Simulation summary

hybrid DFT (HSE06) gives NaNpBr4 (Imma) a calculated direct band gap of 3.13 eV.
DFT (r2SCAN) gives CaSiO3 (#15) a C44 of 63.3 GPa, a C55 of 27.5 GPa, a C66 of 60.3 GPa, a C15 of 29.8 GPa, a C25 of 9.0 GPa and a C35 of 49.1 GPa.
DFT (r2SCAN) gives PdAu6Sn (P-6m2) an ε′(633 nm) of -14 and an imaginary dielectric function ε2(633 nm) of 19.
DFT (r2SCAN) gives Ti5Bi (#189) an unscreened Drude plasma energy of 2.51 eV, a minimum unscreened plasma energy over polarizations of 2.15 eV, an energy of the lowest plasmon mode of 17.47 eV, an opaque-surface solar absorptance α_sol of 42 %, a visible light transmittance of a 10 nm film of 19 % and a width of the hyperbolic frequency range of 0.00 eV.
r2SCAN shifted to the HSE06 gap gives BaAg8S5 (#11) a n(589 nm) at 14° from c of 3.21, a real part of the refractive index at 589 nm with the electric field 33° off the a axis of 3.28 and a refractive index nb at 589 nm of 3.33.
DFT (r2SCAN) gives BaPb2AtF5 (#129) a formation energy from the elements of -2.80 eV per atom.
r2SCAN shifted to the HSE06 gap + SOC predicts that CuInAt4 (I-4) has a calculated onset energy in excess of the band gap Eg of 0.01 eV, a direct absorption edge (α = 10 μm⁻¹) of 1.95 eV, a direct optical absorption coefficient α at λ = 589 nm of 16 per μm and a theoretical maximum power conversion efficiency of a 0.5 μm thick solar cell from direct absorption of 30.6 %.
DFT (r2SCAN) predicts that V6Mo (C2/m) has a d ln M/d ln V of 22.9 and a bulk modulus −V(∂P/∂V) of 150 GPa.
DFT (r2SCAN) gives Pd21Sn2P6 (Fm-3m) a formation energy from the elements of -0.51 eV per atom.
r2SCAN shifted to the HSE06 gap + SOC gives Tl6AtBr5 (#12) a calculated onset energy in excess of the band gap Eg of 0.14 eV, a direct absorption edge (α = 10 μm⁻¹) of 2.84 eV, a direct optical absorption coefficient α at λ = 589 nm of 0.52 per μm and a theoretical maximum power conversion efficiency of a 0.5 μm thick solar cell from direct absorption of 18.1 %.
r2SCAN+rVV10 gives alpha-BiI an energy offset between the first and second valence bands of 0.08 eV.
DFT (r2SCAN) predicts that SrRh2SnBi (#129) has an ε″ (interband, 3 eV) of 5.4 and an ε″ (interband, 5 eV) of 6.3.
r2SCAN+rVV10 gives C12H12N10O10S2Zn (#2) a zinc 3d occupation number per atom of 10, a band center ε_3d − E_VBM of occupied Zn states of -4.38 eV, a carbon 2p occupation number per atom of 2.7, a band center ε_2p − E_VBM of occupied C states of -5.10 eV, an oxygen 2p occupation number per atom of 4.6 and a band center ε_2p − E_VBM of occupied O states of -3.69 eV.
r2SCAN+rVV10 shifted to the HSE06 gap predicts that C10H12Se4 (#14) has a direct absorption edge (α = 1 μm⁻¹) of 3.96 eV, a calculated onset energy in excess of the band gap Eg of 0.04 eV, a direct absorption edge (α = 10 μm⁻¹) of 4.60 eV, a direct optical absorption coefficient α at λ = 589 nm of 0.00 per μm and a theoretical maximum power conversion efficiency of a 0.5 μm thick solar cell from direct absorption of 0.0 %.
r2SCAN+U gives TlYPuCl6 (P-31c) a plutonium 6d occupation number per atom of 0.9, a band center ε_6d − E_VBM of occupied Pu states of -5.94 eV, a plutonium 5f occupation number per atom of 6.0, a band center ε_5f − E_VBM of occupied Pu states of -0.37 eV, a chlorine 3p occupation number per atom of 5.4 and a band center ε_3p − E_VBM of occupied Cl states of -5.66 eV.
r2SCAN + SOC gives CoPtTaO6 (P42nm) a spin-splitting energy ΔE (VB) of 63 meV and a conduction-band spin splitting of 0.00 meV.
r2SCAN+rVV10 gives C4H4ClCuN2S (#2) an avg. Bader charge (Cu) of 0.62 e, an avg. Bader charge (C) of 0.46 e, an avg. Bader charge (N) of -1.32 e, an avg. Bader charge (H) of 0.24 e, an avg. Bader charge (S) of -0.08 e and an avg. Bader charge (Cl) of -0.71 e.
r2SCAN + SOC predicts that GaPaF6 (#225) has a spin-splitting energy ΔE (VB) of 0.00 meV, a valence-band spin-splitting constant of 0.00 eV Å, a conduction-band spin splitting of 0.00 meV and a conduction band spin splitting parameter αc of 0.00 eV Å.
r2SCAN+rVV10 gives Sc2SbTe (#123) an unscreened Drude plasma energy of 4.18 eV, an energy of the lowest plasmon mode of 16.25 eV, an opaque-surface solar absorptance α_sol of 59 %, a visible light transmittance of a 10 nm film of 43 %, a width of the hyperbolic frequency range of 0.00 eV and a mean imaginary dielectric constant ε₂ due to interband transitions at wavelengths of 800 to 2500 nm of 7.0.
r2SCAN+U+rVV10 gives AuVI6 (#12) an average atomic basin volume of gold from Bader analysis of 22.9 Å^3, an average atomic basin volume of vanadium from Bader analysis of 11.7 Å^3 and an average atomic basin volume of iodine from Bader analysis of 41.5 Å^3.
DFT (r2SCAN) gives Ti4CuZnC2 (#187) a color coordinate L* of 70, a CIELAB a* (+ red, − green) of 1, a CIE b* of -4 and a chroma C* of 4.
DFT (r2SCAN) predicts that Sc2Zn3Al3 (Amm2) has a scandium 3d occupation number per atom of 2.3, a scandium 3d band centre (filled states only, Fermi level at zero) of -1.78 eV, a zinc 3d occupation number per atom of 9.9, a zinc 3d band centre (filled states only, Fermi level at zero) of -7.50 eV, an aluminum 3p occupation number per atom of 2.6 and an aluminum 3p band centre (filled states only, Fermi level at zero) of -3.44 eV.
DFT (r2SCAN) gives Bi2MgTiO6 (#14) a ΔE_hull of 33 meV per atom, a cohesive energy of 5.03 eV per atom, a mass per unit volume of 8.08 g/cm³ and an energy of formation including the spin-orbit interaction of -2.133 eV per atom.
r2SCAN + SOC predicts that letovicite (N3H13S2O8) has a spin-splitting energy ΔE (VB) of 0.00 meV, a valence-band spin-splitting constant of 0.00 eV Å, a conduction-band spin splitting of 0.00 meV and a conduction band spin splitting parameter αc of 0.00 eV Å.